First-principles data

Formula, Theory, Remark, Work of separation [J/m²]
I4/mmm TaNi2(110) on Pnma InSbS3(001), r2SCAN+rVV10, this method failed a lab check: work of separation, 2.18
Y2SiO5 (10-1) (C2/c) covered by Ni5Ge3 (100) (C2), r2SCAN+rVV10, this method failed a lab check: work of separation, 1.36